beta-lithium metagallate, gap: G0W0, wavelength: 589, thickness: 500 by r2SCAN with independent particles and G0W0's gap, at 589 nm -> refractive index at 589 nm (for photon energies below the direct gap) 1.69, optical birefringence at λ = 589 nm (provided ħω is below the direct bandgap) 0.011
triclinic Ga4Ba3O9 in P-1, gap: HSE06, wavelength: 589, thickness: 500 by r2SCAN with independent particles and HSE06's gap, at 589 nm -> refractive index at 589 nm (for photon energies below the direct gap) 1.788, optical birefringence at λ = 589 nm (provided ħω is below the direct bandgap) 0.024
orthorhombic TiBaOF4 in Pbcm, gap: HSE06, wavelength: 589, thickness: 500 by r2SCAN with independent particles and HSE06's gap, at 589 nm -> refractive index at 589 nm (for photon energies below the direct gap) 1.74, optical birefringence at λ = 589 nm (provided ħω is below the direct bandgap) 0.124
orthorhombic CaHfO3 in Pnma, gap: HSE06, wavelength: 589, thickness: 500 by r2SCAN with independent particles and HSE06's gap, at 589 nm -> refractive index at 589 nm (for photon energies below the direct gap) 1.99, optical birefringence at λ = 589 nm (provided ħω is below the direct bandgap) 0.016
wurtzite-derived Zn2PN3, gap: HSE06, wavelength: 589, thickness: 500 by r2SCAN with independent particles and HSE06's gap, at 589 nm -> refractive index at 589 nm (for photon energies below the direct gap) 2.18, optical birefringence at λ = 589 nm (provided ħω is below the direct bandgap) 0.009
murdochite-type MnNi6O8, gap: own, wavelength: 589, thickness: 200 by r2SCAN+U with independent particles and r2SCAN+U's gap, at 589 nm -> refractive index at 589 nm (for photon energies below the direct gap) 2.51, optical birefringence at λ = 589 nm (provided ħω is below the direct bandgap) 0.017
cubic Ga3In2Y3O12 in Ia-3d by an independent-particle absorption spectrum (r2SCAN, shifted to HSE06's gap) -> refractive index at 589 nm (for photon energies below the direct gap) 1.93, theoretical absorption onset offset E_onset − E_g 0.38 eV, Δn at 589 nm 0.000, 589 nm refractive index 1.931
orthorhombic ordered MgTe0.75Se0.25 in Pmn21, gap: G0W0, wavelength: 589, thickness: 30 by r2SCAN with independent particles and G0W0's gap, at 589 nm -> refractive index at 589 nm (for photon energies below the direct gap) 2.21, optical birefringence at λ = 589 nm (provided ħω is below the direct bandgap) 0.020
Cu3ZnV4O14 in P1, gap: HSE06, wavelength: 589, thickness: 500 by r2SCAN+U with independent particles and HSE06's gap, at 589 nm -> refractive index at 589 nm (for photon energies below the direct gap) 2.13, optical birefringence at λ = 589 nm (provided ħω is below the direct bandgap) 0.207
triclinic BaY2Se4O12 in P-1, gap: HSE06, wavelength: 589, thickness: 500 by r2SCAN with independent particles and HSE06's gap, at 589 nm -> refractive index at 589 nm (for photon energies below the direct gap) 1.783, optical birefringence at λ = 589 nm (provided ħω is below the direct bandgap) 0.109
Ruddlesden-Popper Ba2SnO4 in I4/mmm, gap: HSE06, wavelength: 589, thickness: 500 by r2SCAN with independent particles and HSE06's gap, at 589 nm -> refractive index at 589 nm (for photon energies below the direct gap) 1.979, optical birefringence at λ = 589 nm (provided ħω is below the direct bandgap) 0.043
ν-dysprosium orthoborate in P-1, gap: HSE06, wavelength: 589, thickness: 500 by r2SCAN with independent particles and HSE06's gap, at 589 nm (remark: 4f levels left out) -> refractive index at 589 nm (for photon energies below the direct gap) 1.817, optical birefringence at λ = 589 nm (provided ħω is below the direct bandgap) 0.101
monoclinic Hf3Sr2O8 in C2/m, gap: HSE06, wavelength: 589, thickness: 500 by r2SCAN with independent particles and HSE06's gap, at 589 nm -> refractive index at 589 nm (for photon energies below the direct gap) 1.89, optical birefringence at λ = 589 nm (provided ħω is below the direct bandgap) 0.080
monoclinic BT2 in C2, gap: HSE06, wavelength: 589, thickness: 500 by r2SCAN+rVV10 with independent particles and HSE06's gap, at 589 nm -> refractive index at 589 nm (for photon energies below the direct gap) 2.23, optical birefringence at λ = 589 nm (provided ħω is below the direct bandgap) 0.010
monoclinic cesium pentatitanate in C2/m, gap: own, wavelength: 589, thickness: 500 by r2SCAN with independent particles and r2SCANh's gap, at 589 nm -> refractive index at 589 nm (for photon energies below the direct gap) 2.05, optical birefringence at λ = 589 nm (provided ħω is below the direct bandgap) 0.131
melilite-type ZnBa2Ge2O7, gap: HSE06, wavelength: 589, thickness: 500 by r2SCAN with independent particles and HSE06's gap, at 589 nm -> refractive index at 589 nm (for photon energies below the direct gap) 1.76, optical birefringence at λ = 589 nm (provided ħω is below the direct bandgap) 0.029
tetragonal LiSiBO4 in I-4, gap: HSE06, wavelength: 589, thickness: 500 by r2SCAN+rVV10 with independent particles and HSE06's gap, at 589 nm -> refractive index at 589 nm (for photon energies below the direct gap) 1.602, optical birefringence at λ = 589 nm (provided ħω is below the direct bandgap) 0.002
orthorhombic ZnK2O2 in Ibam, gap: HSE06, wavelength: 589, thickness: 500 by r2SCAN with independent particles and HSE06's gap, at 589 nm -> refractive index at 589 nm (for photon energies below the direct gap) 1.77, optical birefringence at λ = 589 nm (provided ħω is below the direct bandgap) 0.071
xanthiosite (Ni3(AsO4)2) in P21/c, gap: own, wavelength: 589, thickness: 50 by r2SCAN+U with independent particles and r2SCAN+U's gap, at 589 nm -> refractive index at 589 nm (for photon energies below the direct gap) 2.05, optical birefringence at λ = 589 nm (provided ħω is below the direct bandgap) 0.064
rutile tin(IV) oxide in P42/mnm, gap: G0W0, wavelength: 589, thickness: 500 by r2SCAN with independent particles and G0W0's gap, at 589 nm -> refractive index at 589 nm (for photon energies below the direct gap) 1.94, optical birefringence at λ = 589 nm (provided ħω is below the direct bandgap) 0.075
orthorhombic potassium metaplumbate in Cmc21, gap: own, wavelength: 589, thickness: 500 by r2SCAN with independent particles and r2SCANh's gap, at 589 nm -> refractive index at 589 nm (for photon energies below the direct gap) 1.98, optical birefringence at λ = 589 nm (provided ħω is below the direct bandgap) 0.117
hexagonal Ca3SbBO3 in P63/mmc, gap: G0W0, wavelength: 589, thickness: 500 by r2SCAN with independent particles and G0W0's gap, at 589 nm -> refractive index at 589 nm (for photon energies below the direct gap) 2.28, optical birefringence at λ = 589 nm (provided ħω is below the direct bandgap) 0.075
triclinic MoBi14O24 in P1, gap: HSE06, wavelength: 589, thickness: 500 by r2SCAN with independent particles and HSE06's gap, at 589 nm -> refractive index at 589 nm (for photon energies below the direct gap) 2.344, optical birefringence at λ = 589 nm (provided ħω is below the direct bandgap) 0.013
monoclinic SiPN3 in P21, gap: HSE06, wavelength: 589, thickness: 500 by r2SCAN with independent particles and HSE06's gap, at 589 nm -> refractive index at 589 nm (for photon energies below the direct gap) 1.97, optical birefringence at λ = 589 nm (provided ħω is below the direct bandgap) 0.107
ilmenite magnesium metastannate, gap: HSE06, wavelength: 589, thickness: 500 by r2SCAN with independent particles and HSE06's gap, at 589 nm -> refractive index at 589 nm (for photon energies below the direct gap) 1.87, optical birefringence at λ = 589 nm (provided ħω is below the direct bandgap) 0.042
orthorhombic silver tungsten oxide in Pnnm, gap: HSE06, wavelength: 589, thickness: 500 by r2SCAN with independent particles and HSE06's gap, at 589 nm -> refractive index at 589 nm (for photon energies below the direct gap) 2.26, optical birefringence at λ = 589 nm (provided ħω is below the direct bandgap) 0.104
Ti2SnO6 in P-31m, gap: HSE06, wavelength: 589, thickness: 500 by r2SCAN with independent particles and HSE06's gap, at 589 nm -> refractive index at 589 nm (for photon energies below the direct gap) 2.35, optical birefringence at λ = 589 nm (provided ħω is below the direct bandgap) 0.158
Mn2In2O7 in Fd-3m, gap: HSE06, wavelength: 589, thickness: 200 by r2SCAN+U with independent particles and HSE06's gap, at 589 nm -> refractive index at 589 nm (for photon energies below the direct gap) 2.61, optical birefringence at λ = 589 nm (provided ħω is below the direct bandgap) 0.000
BaSb2O6 in P-31m, gap: HSE06, wavelength: 589, thickness: 500 by r2SCAN with independent particles and HSE06's gap, at 589 nm -> refractive index at 589 nm (for photon energies below the direct gap) 1.80, optical birefringence at λ = 589 nm (provided ħω is below the direct bandgap) 0.031
cubic cesium hexachlororhenate(IV) in Fm-3m, gap: HSE06, wavelength: 589, thickness: 500 by r2SCAN+rVV10 with independent particles and HSE06's gap, at 589 nm -> refractive index at 589 nm (for photon energies below the direct gap) 1.88, optical birefringence at λ = 589 nm (provided ħω is below the direct bandgap) 0.008
cubic V2TiO4 in Fd-3m, gap: HSE06, wavelength: 589, thickness: 30 by r2SCAN+U with independent particles and HSE06's gap, at 589 nm -> refractive index at 589 nm (for photon energies below the direct gap) 2.99, optical birefringence at λ = 589 nm (provided ħω is below the direct bandgap) 0.122
LHO pyrochlore, gap: HSE06, wavelength: 589, thickness: 500 by r2SCAN with independent particles and HSE06's gap, at 589 nm -> refractive index at 589 nm (for photon energies below the direct gap) 2.03, optical birefringence at λ = 589 nm (provided ħω is below the direct bandgap) 0.000